Computed values

Q: What does HSE06 ΔSCF on r2SCAN+rVV10 geometries give for a C atom (bonded to O and 2 C, and to O of the surface) of intact adsorbed hexafluoroacetylacetone (enol) on pristine hexagonal La₂O₃(0001) (adsorbate coverage of 0.83 per nm²) (remark: its lab check passed, but had no case like this; a little less sure, as it converged slowly)?
A: The core-level C 1s binding energy (from the vacuum level of the adsorbate-free surface, calibrated to one measured line) is 293.29 eV.

Task: estimate the r2SCAN ΔSCF on r2SCAN+rVV10 geometries result for a C atom (in C8H20N2Si; bonded to H, N and C, and to 3 Mo of the surface) of reacted SiH2(NEt2)2 (split into C8H21N2Si (on Mo) and H (on Mo)) on bare Mo(110) (coverage 0.65 per nm²) (remark: its lab check passed, but had no case like this; other products may be lower).
Answer: core-level C 1s binding energy (from the Fermi level, calibrated to one measured line) 285.22 eV

Q: What does HSE06 ΔSCF on r2SCAN+rVV10 geometries give for a C atom (in C9H24HfN3; bonded to 3 H and N; 2.5 Å above the adsorbate-free surface's top heavy atom) of the adsorbed product of the step O-H* + Hf(NEtMe)4 → O-Hf(NEtMe)3* + HNEtMe on hydroxylated wurtzite ZnO(101̄0) with 3.0 terminal OH, 3.0 bridging OH and 3.0 H₂O per nm² (adsorbate coverage of 0.75 per nm²) (remark: its lab check passed, but had no case like this; the product may have lower forms)?
A: The core-level C 1s binding energy (from the vacuum level of the adsorbate-free surface, calibrated to one measured line) is 290.26 eV.

Task: estimate the r2SCAN ΔSCF on r2SCAN+rVV10 geometries result for a C atom (in C8H24N4Ta; bonded to 3 H and N; one of 8 alike) of the adsorbed product of the step O-H* + Ta(NMe2)5 → O-Ta(NMe2)4* + HNMe2 on amorphous Ta₂O₅ bearing 4.7 OH groups per square nanometer (adsorbate coverage of 0.79 per nm²) (remark: its lab check passed, but had no case like this; one small patch, and a learned potential made the glass; the surface is metastable, as it has a lower form; the product may have lower forms).
Answer: core-level C 1s binding energy (from the vacuum level of the adsorbate-free surface, calibrated to one measured line) 289.73 eV

Task: estimate the r2SCAN ΔSCF on r2SCAN+rVV10 geometries result for a C atom (bonded to H and 2 C) of intact adsorbed hexafluoroacetylacetone (enol) on aminated m-HfO₂(001) surface with bridging NH₂ and bridging OH coverages of 3.8 and 3.8 nm⁻², respectively (adsorbate coverage of 0.95 per nm²) (remark: its lab check passed, but had no case like this; the surface is metastable, as it has a lower form; at best metastable, as a reacted form is lower; a bond of the surface opens).
Answer: core-level C 1s binding energy (from the vacuum level of the adsorbate-free surface, calibrated to one measured line) 289.01 eV

Q: What does PBEsol ΔSCF on r2SCAN+rVV10 geometries give for a C atom (bonded to 2 H and 2 C; C-C 1.51 to 1.52 Å) of intact adsorbed BuNH2 on clean W(110) (adsorbate coverage of 0.88 per nm²) (remark: its lab check passed, but had no case like this)?
A: The core-level C 1s binding energy (from the Fermi level, calibrated to one measured line) is 284.87 eV.

Task: estimate the r2SCAN ΔSCF on r2SCAN+rVV10 geometries result for a surface C atom (bonded to 3 Si, and to In of the adsorbate; level with the adsorbate-free surface's top heavy atom) beside reacted InMe3 (split into CH3In (on C and Si), CH3 (on Si) and CH3 (on C)) on non-passivated (112̄0) surface of 4H-SiC (adsorbate coverage of 0.93 per nm²) (remark: its lab check passed, but had no case like this; other products may be lower).
Answer: core-level C 1s binding energy (from the vacuum level of the adsorbate-free surface, calibrated to one measured line) 288.02 eV, core-level C 1s binding-energy shift (relative to the substrate's own line) 0.21 eV, initial-state part of the C 1s shift (relative to the substrate's own line) 0.42 eV and final-state (screening) part of the C 1s shift (relative to the substrate's own line) -0.21 eV

Task: estimate the PBEsol ΔSCF on r2SCAN geometries result for a C atom (bonded to 5 Ti at 2.02 to 2.12 Å and 1 La at 2.60 Å; bonded to the added La; 2.1 Å into the electrode from the electrode's outer plane) at La on Ti's site (0.5 Å outside the electrode's outer plane) in a stack of m-HfO₂(001) between two Ti₃AlC(001) contacts (remark: atoms' shifts narrowly missed their lab check; one small model of the interface; atoms move off their sites; the stack's own moments are left out).
Answer: core-level C 1s binding energy (from the Fermi level, calibrated to one measured line) 282.17 eV, core-level C 1s binding-energy shift (relative to the mean line inside the electrode without the defect) -0.18 eV, initial-state part of the C 1s shift (relative to the mean line inside the electrode without the defect) -0.13 eV and final-state (screening) part of the C 1s shift (relative to the mean line inside the electrode without the defect) -0.05 eV